Calculated properties

We ran HSE06 on an O interstitial defect in β-Si3N4 (net magnetization 1 μB (q = +1), 0 μB (q = 0), metastable geometry for q = 0) (remark: such values missed their lab check) and found that its reorganization energy in charge state +1, from the optimized geometry of charge state 0 is 0.92 eV, its Huang–Rhys factor in charge state +1, starting from the geometry of charge state 0 is 13, its effective vibrational energy ħΩ of the charge +1 state along the +1/0 configuration coordinate is 61 meV, its reorganization energy in charge state 0, from the optimized geometry of charge state +1 is 1.11 eV, its Huang–Rhys factor in charge state 0, starting from the geometry of charge state +1 is 15 and its effective vibrational energy ħΩ of the charge 0 state along the +1/0 configuration coordinate is 67 meV.
When O at the N position in c-BN (spin magnetic moments of 0 and 1 μB in charge states +1 and 0, respectively) is calculated with r2SCAN (remark: one charge is never the lowest (negative U); such values missed their lab check), the reorganization energy in charge state +1, from the optimized geometry of charge state 0 is 0.97 eV, the Huang–Rhys factor in charge state +1, starting from the geometry of charge state 0 is 12, the effective vibrational energy ħΩ of the charge +1 state along the +1/0 configuration coordinate is 74 meV, the effective vibrational energy ħΩ of the charge 0 state along the +1/0 configuration coordinate is 59 meV and the 0 K emission peak width (FWHM) for capture of a VBM hole by the 0 charge state is 0.60 eV.